Computed values

* hydroxylated bixbyite Y2O3(111), with 3.1 bridging OH per nm², reaction O-H* + TiCl4 → O-TiCl3* + HCl (first ligand exchange), 1.94 nm² cell: r²SCAN+rVV10 (remark: not checked against measurements) adsorption energy prior to reaction, negative for binding -3.20 eV, energy of the separated products relative to the separated reactants, at the best site found -1.97 eV, reaction energy excluding product desorption (separated reactants to adsorbed products) -2.38 eV
* 2H-aluminium nitride, Pd_Al defect, charge -1, spin 1, about Cs symmetry, nucleus: Al with 4 N at 1.85 to 1.91 Å, 3.09 Å from the atom with the most spin, mean of 2 alike: r²SCAN on HSE06 geometries ²⁷Al nuclear quadrupole coupling constant (NQCC) -4.40 MHz, N↑ − N↓ in the atom's Voronoi cell 0.003 electrons
* an extra Mg atom in amorphous Ni50Zr50, relaxed from the largest voids, mean over sites: PBEsol on r²SCAN geometries (remark: not checked against measurements; a learned potential made the glass) solution energy referenced to bulk Mg 0.65 eV, solution energy at the saddle point of the lowest-barrier hop, relative to bulk Mg 1.74 eV
* first transition state in the aqueous cleavage of the Zn-O bond of Zn(OH)(H2O)2-OZn(OH)(H2O)2 (a cluster model of an oxide of In, Ga, Zn or Sn, such as IGZO or ITO) by H2PO4⁻, 3 further explicit waters, etchant at 1 mol/L, a path on which the metal first binds the new group; at this point: Zn-O forms: ωB97M-V/SMD//B3LYP-D4 Zn(central)–O(leaving) Wiberg index 0.17, Wiberg bond index of the forming Zn–O bond 0.03